First-principles data

With HSE06 hybrid DFT, we obtain for a nitrogen–calcium defect pair (N_O–Ca_Al) in corundum (Al₂O₃) (charge -1, spin 1/2, about C1 symmetry, nucleus: O with 4 Al at 1.85 to 1.97 Å, 2.63 Å from the atom with the most spin) an oxygen-17 hyperfine interaction tensor eigenvalue closest to zero of -6.96 MHz, an oxygen-17 hyperfine interaction tensor eigenvalue with the middle absolute value of -6.98 MHz, a principal component of A(¹⁷O) with the largest absolute value of -19.5 MHz and a core contribution to the ¹⁷O Fermi contact term of 3.01 MHz.
With r²SCAN+rVV10//rev-vdW-DF2, we obtain for the reaction H2* → 2 H* on Ir(111) precovered with 2.5 Me-amd per nm² (1.61 nm² cell, Me-amd: N,N'-dimethylacetamidinate) (remark: not checked against measurements) a reaction energy with each species adsorbed separately of -1.13 eV.
With harmonic transition-state theory on RPBE//rev-vdW-DF2, we obtain for CH₂NH* → CHNH* + H*, Al/Cu-terminated θ-CuAl₂(101) a log10(k_f/s⁻¹) at 200 °C of 3.1, a log10(k_f/s⁻¹) at 300 °C of 4.9, a log10(k_f/s⁻¹) at 400 °C of 6.3, a log10 of the reverse rate coefficient in s⁻¹ per surface site at 300 °C, for unit coverages of the reacting species of 7.0 and a log10 of the reactive sticking probability at 300 °C of -5.1.
With HSEsol, we obtain for a strontium–fluorine defect pair (Sr_La–F_O) in rhombohedral perovskite LaAlO₃ (in its lowest form at each charge) (remark: rough, as the host's stress is far from linear; depends on the cell's size; not checked against measurements) a dε(+1/0)/dP, referenced to the VBM of -3 meV/GPa and a pressure derivative of the (+1/0) level depth below the conduction-band minimum of -8 meV/GPa.
Calculations on rutile TiO2 with 1 Gd for Ti and 1 Ta for Ti in 16 formula units (lowest arrangement found, stress-free, space group Cm, the ideal rutile cell's axes a ≤ b, single domain at 0 K and fixed strain) with DFT-LDA (remark: the same calculation in r2SCAN+rVV10 missed its lab check; the rutile cell can't hold a distortion that may lower it; a very soft mode makes the permittivity uncertain along one axis; functionals disagree on how polar it is; the cell is polar, so this may be a frozen ferroelectric's response; undoped rutile TiO2 comes out much too soft) yield a smallest principal value of the zero-frequency dielectric tensor of 169, a middle eigenvalue of the static dielectric tensor of 415 and a highest principal value of the static permittivity tensor of 1110.
With harmonic transition-state theory on rev-vdW-DF2, we obtain for the reaction Rh(CH2CHCHCH2)(Cp)* + O* → Rh(cyclo[CCHCHCHCH])(CH2CHCHCH2)* + OH* on Rh(211) precovered with 7.9 O per nm² (1.78 nm² cell) (remark: this method missed its lab check on clean surfaces' barriers; the layer rearranges into a higher form than its reference, and a lower one may exist; the barrier may be too high, as the path starts above the reactants' lowest state; the surface itself rearranges; may be too fast, as any rise to the separated fragments isn't counted) a base-10 logarithm of the per-site forward rate constant in s⁻¹ at 200 °C and unit coverages of -6.0, a base-10 logarithm of the per-site forward rate constant in s⁻¹ at 300 °C and unit coverages of -2.6 and a base-10 logarithm of the per-site forward rate constant in s⁻¹ at 400 °C and unit coverages of -0.3.
With r²SCAN molecular dynamics, we obtain for one impact of a neutral 5 eV F atom on Si(100)-(2×1), with one Br on each dimer atom (incident along the normal, on a line that passes 0.93 Å from Br 2.1 Å above the top and 0.70 Å from Si at the top, slab at 0 K, depths below the host's highest atom, negative above it) (remark: one trajectory, not a mean) an instantaneous depth of the bombarding particle 1.2 fs into the trajectory of -5.36 Å, an instantaneous depth of the bombarding particle 9.6 fs into the trajectory of -4.73 Å, an instantaneous depth of the bombarding particle 18 fs into the trajectory of -4.10 Å, an instantaneous depth of the bombarding particle 26.4 fs into the trajectory of -3.47 Å, an instantaneous depth of the bombarding particle 30.9 fs into the trajectory of -3.22 Å and an instantaneous depth of the bombarding particle 38.3 fs into the trajectory of -3.05 Å.
Calculations on an O atom (neighbours Zn at 1.98 Å (which has 4 O), In at 2.08 Å (5 O), Zn at 2.28 Å (5 O), In at 2.30 Å (5 O); 2.66 Å from the defect) at interstitial H (charge -1; as H on metal; nearest metals Zn at 1.6 Å, In at 1.9 Å, In at 3.1 Å, In at 3.3 Å and Zn at 3.5 Å) in amorphous In-Ga-Zn oxide (In:Ga:Zn = 2:1:3) with LAK ΔSCF on r²SCAN geometries (remark: not checked against measurements; a learned potential made the glass; usually not the lowest form at this charge; without the cell's charged background, about 0.2 eV higher per unit of positive charge) yield a core-electron binding energy shift ΔCEBE of O 1s from the O mean in the defect-free film of -0.56 eV.
Calculations on Re on Sc's site in Al3Sc (space group Pm-3m) with PBEsol on r²SCAN geometries (remark: not checked against measurements) yield a dissolution energy of Re with elemental bulk Re and Sc as reference states of 2.63 eV.
With r²SCAN+rVV10, we obtain for an F atom (in a molecule with no bond to the surface; bonded to Cl; F-Cl 1.63 Å) of intact adsorbed ClF3 on fluorinated monoclinic HfO₂(1̄11) surface (18.3 F/nm²) (coverage 0.76 per nm²) (remark: the surface is metastable, as it has a lower form; partly dissociated, with a bond stretched by over 18%; a bond of the surface opens) a perpendicular height above the outermost heavy atom of the adsorbate-free substrate of 2.4 Å.
With B3LYP-D4/C-PCM, we obtain for the second intermediate in the aqueous cleavage of the Si-Si bond of Si(OH)2-Si on an edge of a ten-atom cage cut from silicon and capped with H, as on a (100) face (a cluster model of silicon) by HF2⁻ with NH4⁺ (3 further explicit waters, etchant at 1 mol/L, its parts already together, associative path; at this point: with the bond broken and a new group on the center) a d(Si–Si) for the bond to the leaving group of 4.230 Å, a d(Si–F) of the new bond of 1.630 Å and an angle between the newly formed bond and the leaving-group bond of 142 degrees.
With ωB97M-V//ωB97X-D3(BJ), we obtain for gaseous CoCp(CO)(N2) (name: carbonyl(cyclopentadienyl)(dinitrogen)cobalt) (remark: a ground state's spin is unsure; spin-contaminated) a change in anion energy upon optimization from the neutral structure to loosely bound fragments of -0.61 eV.
With HSE06 hybrid DFT, we obtain for a tantalum–magnesium defect pair (Ta_Hf–Mg_Hf) in HfZrO₄ (hafnium zirconium oxide) (space group Pc) (polar orthorhombic phase, Hf and Zr in alternate (001) planes, charge 0, spin 1/2, about C1 symmetry, nucleus: Hf with 7 O at 2.02 to 2.27 Å, 2.27 Å from the atom with the most spin) a spin-up minus spin-down electron count in the atom's Voronoi cell of -0.011 electrons, a local p-channel spin population (PAW-sphere projection) of -0.001 electrons and an atomic d spin population ρ_d (PAW sphere) of -0.011 electrons.
With r²SCAN+rVV10//rev-vdW-DF2, we obtain for the bond-breaking step CH₃OH* → CH₂OH* + hydrogen adatom on molybdenum (321) with a preadsorbed CH₂CHCH₂ density of 2.7 nm⁻² (1.11 nm² cell) (remark: the same calculation in rev-vdW-DF2 missed its lab check on clean surfaces' barriers; the layer rearranges into a higher form than its reference, and a lower one may exist) an activation energy (E_a) relative to the adsorbed reactant state of 0.77 eV, a reverse E_a relative to isolated adsorbed products of 1.37 eV and a ΔΔE_TS (covered − clean, each vs. gas phase) of 0.40 eV.
Calculations on a ruthenium-on-indium substitution (Ru_In) in bixbyite In₂O₃ (charge +1, spin 1, on the In site with 6 O at a mean 2.18 Å, about Ci symmetry, nucleus: In with 6 O at 2.13 to 2.25 Å, 3.35 Å from the atom with the most spin, mean of 2 alike) with PBEsol on HSE06 geometries yield a C_Q(¹¹⁵In) of 134 MHz and a spin-up minus spin-down electron count in the atom's Voronoi cell of -0.002 electrons.
Calculations on Cl randomly substituted for Mo in cubic Mo₃Si (molybdenum silicide) (space group Pm3̄n) (6.2 per 100 lattice sites, or 8% of the Mo sites) with r²SCAN on PBEsol geometries (remark: many defects may have changed form on relaxing) yield an electronic density of states at the Fermi energy, N(E_F) of 0.48 states/(eV atom).
With r²SCAN ΔSCF on r²SCAN+rVV10 geometries, we obtain for a C atom (in CO; bonded to O, and to 4 Ta of the surface) of the adsorbed product of the step Mo(CO)6 → Mo(CO)5* + CO* on bare Ta(110) (coverage 0.81 per nm²) (remark: its lab check passed, but had no case like this; the product may have lower forms) a C 1s binding energy (referenced to the Fermi level, calibrated to one measured line) of 284.06 eV.
With rev-vdW-DF2, we obtain for the dissociation of adsorbed HCHO into CH₂* and O* on Ru(0001) bearing 1.3 1,5-cyclooctadiene per nm² (1.59 nm² cell, cod: 1,5-cyclooctadiene) (remark: not checked against measurements) a reaction energy with each species adsorbed separately of -1.02 eV.
Calculations on the band of the rock of CH3 bonded to C (mixed with the C-C stretch of CH3 bonded to C; symmetric N-C stretch of CH2 bonded to C and N; the 3rd highest in wavenumber of 7 such; one mode per cell) at the reacting site after the step O-H* + Hf(NEt2)4 → O-Hf(NEt2)3* + HNEt2 on hydroxylated α-cristobalite SiO₂(101) (single silanols, 4.9 OH/nm²) (1.6 nm² cell) with rev-vdW-DF2 (remark: such values missed their lab check in r2SCAN+rVV10; the product may have lower forms) yield an ω_harm of 867 1/cm.
With LAK on r²SCAN geometries, we obtain for a Ga atom (bonded to 4 O; 3.37 Å from the defect) at an O vacancy (charge +2; the missing O was bonded to 3 Ga; nearest metals Ga at 1.9 Å, Ga at 2.6 Å, Ga at 2.8 Å, Ga at 3.0 Å and Ga at 3.0 Å) in amorphous Ga-Zn mixed oxide with a molar Ga-to-Zn ratio of 5:1 (remark: such values missed their lab check; a learned potential made the glass; includes a lasting rearrangement of the glass) a gallium-71 quadrupolar coupling C_Q of -14.2 MHz.
With r2SCAN meta-GGA, we obtain for a vacancy–silicon defect pair (v_As–Si_Al) in AlAs (aluminum arsenide) (in its lowest form at each charge) (remark: not checked against measurements) a lowest principal elastic dipole moment at charge 0 (positive sign: defect expands the lattice) of -16.4 eV, an intermediate principal elastic dipole component, charge 0 (sign convention: positive = expansive) of -16.4 eV and a largest eigenvalue of the defect force-dipole tensor at charge 0 (positive when the defect expands the lattice) of 1.0 eV.
With optB88-vdW//rev-vdW-DF2, we obtain for the reaction Al(CH₃)₃* + RuCl₄* → Al(CH₃)₃Cl* + RuCl₃* on the Al/Ru-terminated RuAl(110) surface (remark: this method puts whole depositions too far uphill) a reaction energy with each species adsorbed separately of 1.15 eV.
With PBEsol with a finer k-mesh on r²SCAN+rVV10 geometries, we obtain for (001)-oriented polar orthorhombic Hf₀.₅Zr₀.₅O₂ (space group Pca2_1) between short-circuited titanium-terminated TiB₂(0001) electrodes (8 cation planes thick, ordered alloy, AlB2-type TiB2 strained to fit the film, abrupt single-domain model, polarization counted from cubic fluorite) (remark: the same calculation in r2SCAN+rVV10 missed its lab check; a band edge is near the Fermi level in r2SCAN+rVV10, so carriers may spill into the film; electrons in the film probably pin an interface's barrier; includes any change in the interface's bonding) an electron barrier change ΔΦ_n upon polarization switching (away from the electrode minus toward it) of 0.58 eV.
With DD-PBE0 on HSE06 geometries, we obtain for a vacancy–zinc defect pair (v_N–Zn_Al) in AlN (aluminum nitride) (charge -1, spin 1/2, about Cs symmetry, nucleus: Al with 4 N at 1.87 to 1.89 Å, 3.05 Å from the atom with the most spin) (remark: the isotropic part lacks core polarization) a ²⁷Al Fermi contact coupling A_iso of 16.3 MHz and a b(²⁷Al) = (A_∥ − A_iso)/2 of 1.33 MHz.